According to DFT (PBEsol), interstitial F at the asymmetric 52.2° grain boundary (3 -4 0)/(2 -11 10) (Σ75) in fcc Cu (site ranked 45 of 62 from the most stable by a learned potential, 1.04 solute atoms per nm²) (remark: not checked against measurements; the solute changed the boundary's structure) has a segregation energy vs. lowest-energy bulk site in Cu (E$_{seg}$ < 0: bound) of -0.33 eV.